First-principles data

At the r2SCAN meta-GGA level, dissolved Hf in cubic cobalt disilicide (Fm-3m) (rich limits from the elemental reference phases or the onset of spontaneous vacancy formation, neglecting secondary compound phases) (remark: this method missed its lab check; this route is in doubt) shows an equilibrium Ea for Co-vacancy-assisted diffusion from the ground-state site, Co-rich of 6.63 eV and an equilibrium Ea for Co-vacancy-assisted diffusion from the ground-state site, Si-rich of 3.56 eV.